Q: What does r2SCAN+rVV10 give for the reaction O-H* + HfCp(NMe2)3 → O-Hf(C5H5)(NMe2)2* + HNMe2 (first ligand exchange) on SiO2(101) surface (α-cristobalite) bearing 4.9 OH/nm² as single silanols (A = 1.63 nm² per surface cell) (remark: this method missed its lab check on barriers; a lower path may exist)?
A: The activation energy from the adsorbed state is 0.06 eV, the transition-state energy relative to the separated reactants is -1.04 eV, the Eb,rev referenced to the adsorbed products is 1.22 eV and the maximum uphill energy along the full pathway through desorption, from any state to any later one is 0.71 eV.

Q: What does r2SCAN give for the 24 Ga atoms in InGaZnO4 (amorphous, low density, 5.53 g/cm³) (quenched, defect-free, sample ID 3) (remark: such values missed their lab check; a learned potential made the glass)?
A: The ⁷¹Ga C_Q magnitude averaged over all sites is 16.0 MHz, the mean gallium-71 quadrupolar coupling magnitude C_Q for the 19 atoms with 4 oxygen nearest neighbours is 16.4 MHz and the mean gallium-71 quadrupolar coupling magnitude C_Q for the 5 atoms with 5 oxygen nearest neighbours is 14.6 MHz.

Q: What does rev-vdW-DF2 give for MoOBr* → MoO* + Br* on the Si-terminated Mo3Si(110) surface (remark: this method puts whole depositions too far uphill)?
A: The reaction energy E_rxn, non-interacting separate adsorbates is 0.54 eV.

Task: estimate the r2SCAN+rVV10 result for the band of the Si-B stretch of BH2 bonded to two Si (mixed with the motion of the slab's own bonds; the lower in wavenumber of 2 such; one mode per cell) at the reacting site after the step BH3(g) + H* → BH2* + H2(g) (at a surface Si atom) on H-terminated Si(001)-(2×1) (in-plane cell area of 2.4 nm²) (remark: the product may have lower forms).
Answer: ω_harm 474 1/cm and harmonic frequency with H replaced by D 452 1/cm

Q: What does PBE0-D3(BJ)//ωB97X-D3(BJ) give for the gas-phase reaction SiCl3(CH2CH2CH3) + Si(NH2)4 → SiCl2(NH2)(CH2CH2CH3) + SiCl(NH2)3 (second reactant: a molecular model of an amino group; surface modeled: silicon nitride) (remark: not checked against measurements; part of the path wasn't followed, so the barrier may be higher)?
A: The activation enthalpy at 298 K relative to the separated reactants on the singlet surface is 62.5 kJ/mol.

Task: estimate the optB88-vdW//r2SCAN+rVV10 result for the reaction O-H* + SiH3Me → O-SiH2Me* + H2 (SiH3Me = methylsilane) on a-Si2N2O with NH2, OH and NH surface densities of 1.7, 3.4 and 3.4 nm⁻² (A = 1.18 nm² per cell) (remark: r2SCAN+rVV10 missed its lab check on barriers; its edge-sharing tetrahedra may be unusually reactive; one patch of a glass that a learned potential made; the slab has a lower form).
Answer: activation barrier from the adsorbed state 1.40 eV and transition-state energy relative to the separated reactants 0.92 eV

Q: What does LAK on r2SCAN geometries give for InP (F-43m) with Cd on 3.7% of the In sites (7.3×10²⁰ cm⁻³) (periodic array of neutral dopants, at the undoped r2SCAN+rVV10 lattice, no spin-orbit coupling) (remark: the same calculation in HSE06 missed its lab check)?
A: The computed ΔEg (undoped host, same hole density, jellium background) is 0.011 eV, the blue shift of the absorption edge of the undoped host at the same hole concentration in jellium is 0.358 eV, the m*h,opt of the undoped host at matched carrier density with jellium compensation is 0.558 m0 and the unscreened free-carrier plasma energy of the dopant-free host under p-type jellium doping to the same carrier concentration is 1.34 eV.

Q: What does r2SCAN with semicore states give for a Ga atom (bonded to 5 O at 1.88 to 2.10 Å) in a-InGaZnO (In:Ga:Zn = 1:3:6) (quenched, defect-free, sample ID 2) (remark: such values missed their lab check; a learned potential made the glass; the sign means little, as η is near 1)?
A: The ⁷¹Ga quadrupolar coupling constant C_Q is -20.6 MHz.